Computed values

formula	space group	system	theory	shortest distance from S to the nearest S [Å]	shortest distance from S to the nearest N [Å]	shortest distance from S to the nearest Ti [Å]	shortest distance from N to the nearest N [Å]	shortest distance from N to the nearest Ti [Å]	shortest distance from Ti to the nearest Ti [Å]
TiN	Fm-3m	S randomly substituted for N, 12.0 defects per 100 lattice sites, i.e. 24% of the N sublattice	DFT (PBEsol)	2.82	2.88	2.23	2.90	1.94	2.55